Calculated properties

gas-phase ion-pair dissociation e⁻ + InI3 → InI2⁺ + I⁻ + e⁻ / B2GP-PLYP-D3(BJ)//ωB97X-D3(BJ) (remark: not checked against measurements) / thermodynamic threshold (T = 0 K) 6.99 eV
SeO2⁻ + F dissociation channel of electron attachment to an isolated SeO2F molecule / B2GP-PLYP-D3(BJ)//ωB97X-D3(BJ) (remark: not checked against measurements) / thermodynamic threshold (T = 0 K) -0.22 eV
the gas-phase ion-pair formation e⁻ + PMe2(OtBu) → PMe(OtBu)⁺ + CH3⁻ + e⁻ / r2SCAN-D4//ωB97X-D3(BJ) (remark: not checked against measurements) / thermodynamic threshold (T = 0 K) 9.72 eV
gas-phase dissociative electron attachment e⁻ + AlH2(OEt) → AlH(OEt) + H⁻ / PBE0-D3(BJ)//ωB97X-D3(BJ) (remark: not checked against measurements) / thermodynamic threshold (T = 0 K) 2.79 eV
gas-phase DEA reaction NiHBr + e⁻ → NiH + Br⁻ / B2GP-PLYP-D3(BJ)//ωB97X-D3(BJ) (remark: not checked against measurements; spin-contaminated) / thermodynamic threshold (T = 0 K) -0.01 eV
gas-phase dissociative electron attachment e⁻ + WCl5(NEtMe) → WCl4(NEtMe)⁻ + Cl / PBE0-D3(BJ)//ωB97X-D3(BJ) (remark: not checked against measurements) / thermodynamic threshold (T = 0 K) -0.48 eV
the gas-phase dissociative electron attachment e⁻ + NiPr2 → CH3CHNCH(CH3)2 + CH3⁻, parent molecule: diisopropylaminyl radical / ωB97M-V//ωB97X-D3(BJ) (remark: not checked against measurements) / thermodynamic threshold (T = 0 K) 0.74 eV
the gas-phase dissociative ionization e⁻ + GeHMeCl2 → GeHMeCl⁺ + Cl + 2 e⁻ / r2SCAN-D4//ωB97X-D3(BJ) (remark: not checked against measurements) / thermodynamic threshold (T = 0 K) 11.63 eV
gas-phase DEA reaction SnClBr3 + e⁻ → SnBr3 + Cl⁻ / ωB97M-V//ωB97X-D3(BJ) (remark: not checked against measurements) / thermodynamic threshold (T = 0 K) -0.10 eV
gas-phase dissociative electron attachment e⁻ + GaMe2(NH2) → GaMe(NH2)⁻ + CH3 / r2SCAN-D4//ωB97X-D3(BJ) (remark: not checked against measurements) / thermodynamic threshold (T = 0 K) 1.95 eV
gas-phase dissociative electron attachment e⁻ + RhCp(CO)(NMe3) → Rh(CO)(NMe3) + Cp⁻ / B2GP-PLYP-D3(BJ)//ωB97X-D3(BJ) (remark: not checked against measurements) / thermodynamic threshold (T = 0 K) 1.36 eV
gas-phase reaction e + Co(CO)2(NO) → CO⁺ + Co(CO)(NO) + 2e / ωB97M-V//ωB97X-D3(BJ) (remark: not checked against measurements; spin-contaminated) / thermodynamic threshold (T = 0 K) 15.43 eV
reaction SbClBr2(g) + e⁻ → SbClBr⁺(g) + Br(g) + 2e⁻ / PBE0-D3(BJ)//ωB97X-D3(BJ) (remark: not checked against measurements) / thermodynamic threshold (T = 0 K) 11.01 eV
the gas-phase dissociative electron attachment e⁻ + SiF3I → SiF2I⁻ + F / PBE0-D3(BJ)//ωB97X-D3(BJ) (remark: not checked against measurements) / thermodynamic threshold (T = 0 K) 3.69 eV
gas-phase dissociative electron attachment e⁻ + C6H5Cl → Ph + Cl⁻, parent molecule: chlorobenzene / PBE0-D3(BJ)//ωB97X-D3(BJ) (remark: not checked against measurements) / thermodynamic threshold (T = 0 K) 0.62 eV
the gas-phase dissociative ionization e⁻ + TeOCl → TeO + Cl⁺ + 2 e⁻ / ωB97M-V//ωB97X-D3(BJ) (remark: not checked against measurements) / thermodynamic threshold (T = 0 K) 15.54 eV
P(NH2)⁺ + NH2⁻ channel in the electron-impact ion-pair dissociation of gas-phase P(NH2)2 / CCSD(T)//ωB97X-D3(BJ) (remark: not checked against measurements) / thermodynamic threshold (T = 0 K) 10.01 eV
the gas-phase ion-pair formation e⁻ + Nb(NtBu)(OH)3 → Nb(NtBu)(OH)2⁺ + OH⁻ + e⁻ / PBE0-D3(BJ)//ωB97X-D3(BJ) (remark: not checked against measurements) / thermodynamic threshold (T = 0 K) 10.06 eV
the gas-phase dissociative ionization e⁻ + iPrCp → C8H10 (SMILES CC(C)C1=CC=C[C]1) + H⁺ + 2 e⁻, parent molecule: isopropylcyclopentadienyl radical / r2SCAN-D4//ωB97X-D3(BJ) (remark: not checked against measurements) / thermodynamic threshold (T = 0 K) 18.28 eV
Co(CO)(PH3)⁺ + NO⁻ channel in the electron-impact ion-pair dissociation of gas-phase Co(CO)(NO)(PH3) / r2SCAN-D4//ωB97X-D3(BJ) (remark: not checked against measurements) / thermodynamic threshold (T = 0 K) 8.65 eV
gas-phase ion-pair formation e⁻ + MoO2(OiPr) → MoO(OiPr)⁺ + O⁻ + e⁻ / r2SCAN-D4//ωB97X-D3(BJ) (remark: not checked against measurements) / thermodynamic threshold (T = 0 K) 12.63 eV
gas-phase ion-pair dissociation e⁻ + LaI3 → LaI2⁺ + I⁻ + e⁻ / B2GP-PLYP-D3(BJ)//ωB97X-D3(BJ) (remark: not checked against measurements) / thermodynamic threshold (T = 0 K) 6.83 eV
gas-phase DEA reaction WOF + e⁻ → WF + O⁻ / r2SCAN-D4//ωB97X-D3(BJ) (remark: not checked against measurements) / thermodynamic threshold (T = 0 K) 6.34 eV
gas-phase dissociative ionization e⁻ + RuEt(CO)2 → Ru(CO)2 + C2H5⁺ + 2 e⁻ / CCSD(T)//ωB97X-D3(BJ) (remark: not checked against measurements) / thermodynamic threshold (T = 0 K) 10.58 eV
O⁻ formation from gaseous CH3OO by electron-induced ion-pair dissociation, leaving a rearranged OCH3⁺ fragment, parent molecule: methylperoxyl radical / B2GP-PLYP-D3(BJ)//ωB97X-D3(BJ) (remark: not checked against measurements) / thermodynamic threshold (T = 0 K) 8.25 eV
gas-phase dissociative ionization e⁻ + GaCp → Ga⁺ + Cp + 2 e⁻ / PBE0-D3(BJ)//ωB97X-D3(BJ) (remark: not checked against measurements) / thermodynamic threshold (T = 0 K) 9.63 eV
gas-phase dissociative ionization e⁻ + SiMe2Cl2 → SiMeCl2 + CH3⁺ + 2 e⁻ / PBE0-D3(BJ)//ωB97X-D3(BJ) (remark: not checked against measurements) / thermodynamic threshold (T = 0 K) 13.83 eV
gas-phase dissociative ionization e⁻ + IrCp(CO)(CNMe) → Ir(CO)(CNMe) + Cp⁺ + 2 e⁻, CNMe: methyl isocyanide / PBE0-D3(BJ)//ωB97X-D3(BJ) (remark: not checked against measurements) / thermodynamic threshold (T = 0 K) 12.10 eV
gas-phase dissociative ionization e⁻ + MgH(iPr) → Mg(iPr)⁺ + H + 2 e⁻ / ωB97M-V//ωB97X-D3(BJ) (remark: not checked against measurements) / thermodynamic threshold (T = 0 K) 9.22 eV
gas-phase DEA reaction IrO2(OH)2 + e⁻ → IrO(OH)2 + O⁻ / B2GP-PLYP-D3(BJ)//ωB97X-D3(BJ) (remark: not checked against measurements) / thermodynamic threshold (T = 0 K) 1.89 eV
gas-phase dissociative electron attachment e⁻ + SnMe2(OH) → SnMe(OH)⁻ + CH3 / ωB97M-V//ωB97X-D3(BJ) (remark: not checked against measurements) / thermodynamic threshold (T = 0 K) 0.68 eV
gas-phase ion-pair dissociation e⁻ + WO2H → W(O)H⁺ + O⁻ + e⁻ / ωB97M-V//ωB97X-D3(BJ) (remark: not checked against measurements) / thermodynamic threshold (T = 0 K) 13.68 eV